Computed values

compound	symmetry	system	theory	remark	result
cubic CrNi<sub>2</sub>Sn	Pm-3m	-	MS-PBEl	not the ground state; doubtful: it includes the strain energy of another functional's geometry	formation energy per atom 0.0 eV per atom
La2Ni4GeSb3	P-4m2	-	r²SCAN	doubtful	density of electronic states g(E) within roughly 0.2 eV on either side of the Fermi level 0.469 states/eV per atom
rhombohedral RbCeS<sub>2</sub>	R-3m	+6.75% shear deformation between [11-20] and [0001]	GGA-PBEsol	-	magnetic moment per atom 0.2 μB/atom
2H-tantalum disulfide	-	+1% equibiaxial strain in (0001), other strain components zero	mBEEF	-	density of electronic states g(E) within roughly 0.2 eV on either side of the Fermi level 0.808 states/eV per atom
hexagonal TaNi<sub>7</sub>	P-6m2	-	GGA-PBEsol	-	formation energy per atom -0.2 eV per atom
tetragonal VMn<sub>2</sub>Si	P4/mmm	-	PBEsol+SOC	-	calculated band gap E<sub>g</sub> 0.0 eV
PdNi2	P-3m1	-	GGA-PBEsol	-	average Fermi velocity 2.546 10⁵ m/s; degree of spin polarisation around E<sub>F</sub> -77.05 %; orbital magnetic moment of the most magnetic element 0.064 μ_B
WS<sub>2</sub> (tungsten disulfide)	-	2D form, strained +1% along both in-plane axes	GFN1-xTB (tight binding)	-	E(ε) − E(0) 2.534 meV per atom; mean in-plane 2D stress (positive = tensile) 1.340 N/m